Calculated properties

When K2Ni2TeO6 [C2/m, No. 12] is calculated with r2SCAN+U, the net magnetic moment is 0.00 μB per atom.
We ran r²SCAN on CoSn4 [Ccce, No. 68] and found that its net magnetic moment is 0.00 μB per atom.
When Ca3BiO6 [R-3, No. 148] is calculated with r²SCAN, the net magnetic moment is 0.10 μB per atom.
When UZr2F12 [C2/m] is calculated with r2SCAN+U, the net magnetic moment is 0.00 μB per atom.
When Tl6CoCl8 [R-3m, No. 166] is calculated with r2SCAN+U+rVV10, the net magnetic moment is 0.20 μB per atom.
We ran r²SCAN on Ni3Pd2Pt6 [P-1, No. 2] and found that its net magnetic moment is 0.53 μB per atom.
We ran r2SCAN+U on Mn2FeGaO6 [P1] and found that its net magnetic moment is 0.30 μB per atom.
When VFe2 [I4/mmm] is calculated with r²SCAN, the net magnetic moment is 1.13 μB per atom.
When Cr2NiPd9 [P4/mmm, No. 123] is calculated with r²SCAN, the net magnetic moment is 0.00 μB per atom.
When Rb2KUBr6 [C2/m, No. 12] is calculated with r2SCAN+U, the net magnetic moment is 0.30 μB per atom.
When Na2NpPuS4 [P2/m, No. 10] is calculated with r²SCAN, the net magnetic moment is 1.12 μB per atom.
We ran r²SCAN on V4CrSi3 [I4/mcm, No. 140] and found that its net magnetic moment is 0.00 μB per atom.
When NH4CoBr3 [P-1, No. 2] is calculated with r2SCAN+U+rVV10, the net magnetic moment is 0.00 μB per atom.
We ran r2SCAN+U on MgNi4CoO8 [P-1] and found that its net magnetic moment is 0.07 μB per atom.
When Sc2PtGe2 [C2/m, No. 12] is calculated with r²SCAN, the net magnetic moment is 0.05 μB per atom.
We ran r²SCAN on Co2Al [Cmmm, No. 65] and found that its net magnetic moment is 0.92 μB per atom.